DFT results

At the r²SCAN on HSE06 geometries level, the complex formed by a B substitutional and a C self-interstitial in C (#227) (charge 0, spin 1/2, about Cs symmetry, nucleus: C with 3 C at 1.25 to 1.44 Å and 1 B at 1.89 Å, part of the defect, 1.25 Å from the atom with the most spin) (remark: in a test radical the isotropic part was over 25% off the all-electron value) shows an A_iso(¹³C) of -38.5 MHz and a b(¹³C) (where A∥ = a + 2b) of -6.06 MHz.

At the DD-PBE0 on HSE06 geometries level, the complex formed by As at the Si position and Cl at the C position in 4H-SiC (4H polytype, charge +1, spin 1/2, on the hexagonal site of C and the hexagonal site of Si, about Cs symmetry, nucleus: C with 4 Si at 1.83 to 1.90 Å, 1.83 Å from the atom with the most spin) shows an A_iso(¹³C) of 27.5 MHz, a b(¹³C) (where A∥ = a + 2b) of 1.31 MHz and a net unpaired spin inside the atomic Voronoi polyhedron of 0.027 electrons.